Simulation summary

formula	system	functional	remark	thermochemical reaction threshold ΔE(0 K) [eV]
gas-phase reaction e + NbOCl₃ → NbOCl₂ + Cl⁺ + 2e	-	CCSD(T)//ωB97X-D3(BJ)	not checked against measurements; some of this molecule's thresholds have a large triples correction	17.36
dissociative electron attachment to gas-phase CF₃CF₂CHF₂ yielding F⁻ and CHF₂CFCF₃	parent molecule: 1,1,1,2,2,3,3-heptafluoropropane	ωB97M-V//ωB97X-D3(BJ)	not checked against measurements	1.65
the gas-phase dissociative ionization e⁻ + MnH(CO) → MnH⁺ + CO + 2 e⁻	-	CCSD(T)//ωB97X-D3(BJ)	not checked against measurements; spin-contaminated	7.53
the gas-phase dissociative ionization e⁻ + PH(tBu) → P(tBu) + H⁺ + 2 e⁻	-	ωB97M-V//ωB97X-D3(BJ)	not checked against measurements	16.73
the gas-phase dissociative electron attachment e⁻ + CClBr2I → CClBrI + Br⁻	-	r2SCAN-D4//ωB97X-D3(BJ)	not checked against measurements	-1.27
electron-impact ion-pair formation from gas-phase RuI(CO)₄ producing RuI(CO)₃⁻ and CO⁺	-	PBE0-D3(BJ)//ωB97X-D3(BJ)	not checked against measurements	12.39
the gas-phase dissociative ionization e⁻ + WCl5(NCMe) → WCl4(NCMe) + Cl⁺ + 2 e⁻	NCMe: acetonitrile	B2GP-PLYP-D3(BJ)//ωB97X-D3(BJ)	not checked against measurements	15.59
the gas-phase dissociative ionization e⁻ + RhCl(PF3)2 → RhCl(PF3) + PF3⁺ + 2 e⁻	-	ωB97M-V//ωB97X-D3(BJ)	not checked against measurements; a ground state's spin is unsure	13.23
gas-phase ion-pair formation e⁻ + MoCpH(CO) → MoH(CO)⁺ + Cp⁻ + e⁻	-	PBE0-D3(BJ)//ωB97X-D3(BJ)	not checked against measurements	9.27
gas-phase ion-pair formation e⁻ + TiCl2(NMe2)2 → TiCl2(NMe2)⁺ + NMe2⁻ + e⁻	-	r2SCAN-D4//ωB97X-D3(BJ)	not checked against measurements	10.16
gas-phase dissociative electron attachment e⁻ + MgH(tBu) → Mg(tBu)⁻ + H	-	CCSD(T)//ωB97X-D3(BJ)	not checked against measurements	1.81
gas-phase electron-impact dissociative ionization e + RhI(CO)₂ → Rh(CO)₂⁺ + I + 2e	-	CCSD(T)//ωB97X-D3(BJ)	not checked against measurements; a ground state's spin is unsure	10.48
gas-phase dissociative electron attachment e⁻ + SiMe2(NH2)2 → SiMe2(NH2)⁻ + NH2	-	PBE0-D3(BJ)//ωB97X-D3(BJ)	not checked against measurements	3.85
the gas-phase dissociative ionization e⁻ + GaCl(OH) → GaCl⁺ + OH + 2 e⁻	-	B2GP-PLYP-D3(BJ)//ωB97X-D3(BJ)	not checked against measurements	11.92
gas-phase dissociative electron attachment e⁻ + Ru(EtCp)(CO)2 → Ru(EtCp)(CO)⁻ + CO	-	B2GP-PLYP-D3(BJ)//ωB97X-D3(BJ)	not checked against measurements	1.14
the gas-phase dissociative electron attachment e⁻ + SnMe2(NH2) → SnMe(NH2)⁻ + CH3	-	CCSD(T)//ωB97X-D3(BJ)	not checked against measurements	0.83
the gas-phase dissociative electron attachment e⁻ + CF3CHFCHF2 → CF3CHF + CHF2⁻	parent molecule: 1,1,1,2,3,3-hexafluoropropane	ωB97M-V//ωB97X-D3(BJ)	not checked against measurements	3.16
dissociative electron attachment to gas-phase VCl₂ yielding VCl⁻ + Cl	-	PBE0-D3(BJ)//ωB97X-D3(BJ)	not checked against measurements	3.76
dissociative electron attachment to gas-phase AlH(NCO) yielding Al(NCO)⁻ + H	-	r2SCAN-D4//ωB97X-D3(BJ)	not checked against measurements	1.41
gas-phase dissociative ionization e⁻ + tmeda → (CH3)2NCH2CH2 + NMe2⁺ + 2 e⁻	parent molecule: tetramethylethylenediamine	PBE0-D3(BJ)//ωB97X-D3(BJ)	a ground state's spin is unsure; the ion is taken intact, though it has a lower isomer	11.79
dissociative electron attachment to gas-phase HNiPr₂ yielding (CH₃)₂CHNHCH(CH₂)CH₃⁻ + H	parent molecule: diisopropylamine	ωB97M-V//ωB97X-D3(BJ)	not checked against measurements	3.94
the gas-phase ion-pair formation e⁻ + CuF → Cu⁺ + F⁻ + e⁻	-	CCSD(T)//ωB97X-D3(BJ)	not checked against measurements	8.65
capture of a free electron by vapor-phase BCl₂(NCO) with dissociation to BCl₂⁻ + NCO	-	r2SCAN-D4//ωB97X-D3(BJ)	not checked against measurements	4.36
the gas-phase ion-pair formation e⁻ + HfCl2(OEt) → HfCl2⁻ + OEt⁺ (rearranged) + e⁻	-	B2GP-PLYP-D3(BJ)//ωB97X-D3(BJ)	not checked against measurements	10.32